Calculated properties

1. ZrTi5C6 (No. 164): DFT-r2SCAN lattice constant a 3.112 Å, lattice constant c 15.21 Å
2. TaP (tantalum monophosphide) (No. 109), Br incorporated on the P sublattice (BrP), 1/18 substitution: DFT-r2SCAN lattice constant a 3.335 Å, lattice constant c 11.40 Å, mean distance from the doped site to its 6 nearest neighbours 2.618 Å, change in volume per atom 0.588 %
3. ordered Sn0.25Si0.75 (No. 156), As incorporated on the Sn sublattice (AsSn) (site 2 of 2), 1/8 substitution: DFT-r2SCAN lattice constant a 4.015 Å, lattice constant c 13.27 Å, mean distance from the doped site to its 4 nearest neighbours 2.447 Å, change in volume per atom -1.508 %
4. Cu2O (Pn-3m): DFT-r2SCAN lattice constant a 4.246 Å, density 6.208 g/cm³, mean distance to the nearest neighbour 1.839 Å, shortest distance between two atoms 1.839 Å; vs experimental value: a = 4.26 Å (cubic), density = 6 g/cm³ (cubic)
5. Mg4Pd2Ag3 (P-3m1): DFT-r2SCAN lattice constant a 4.542 Å, lattice constant c 8.529 Å
6. B5N2P2As (No. 119), Si incorporated on the B sublattice (SiB) (next to 2 N), 1/25 substitution: DFT-r2SCAN lattice constant a 3.035 Å, lattice constant c 21.30 Å, mean distance from the doped site to its 2 nearest neighbours 1.864 Å, change in volume per atom 1.809 %
7. FeCo2Ga (Fm-3m), Cd substituting for Fe, 1 in 8: DFT-r2SCAN lattice constant a 5.713 Å, mean distance from the doped site to its 8 nearest neighbours 2.550 Å, change in volume per atom 2.237 %
8. PdNiIn4 (Fmmm): DFT-r2SCAN lattice constant a 9.003 Å, lattice constant b 9.059 Å, lattice constant c 11.57 Å